Calculated properties

DD-RSH-CAM gives the point defect Ag_Al in YAG (Y₃Al₅O₁₂) (Wyckoff 16a site, 6-fold coordinated by O, mean neighbour distance 1.92 Å) a distance from the Ag atom to its nearest neighbour, O (charge -1) of 2.13 Å, a displacement of the Ag atom from the lattice site (charge -1) of 0.00 Å, a distance from the Ag atom to its nearest neighbour, O (charge -2) of 2.32 Å and a displacement of the Ag atom from the lattice site (charge -2) of 0.01 Å. HSE06 predicts that interstitial Ag in alpha-quartz GeO2 in P3121 has a distance from the Ag atom to its nearest neighbour, O (charge +2) of 2.05 Å, a distance from the Ag atom to its nearest neighbour, O (charge +1) of 2.20 Å and a distance from the Ag atom to its nearest neighbour, O (charge 0) of 2.22 Å. r2SCAN gives Ag on Ce's site in cubic CeO2 a distance from the Ag atom to its nearest neighbour, O (charge +4) of 1.95 Å, a displacement of the Ag atom from the lattice site (charge +4) of 0.88 Å, a distance from the Ag atom to its nearest neighbour, O (charge -1) of 1.98 Å and a displacement of the Ag atom from the lattice site (charge -1) of 1.03 Å.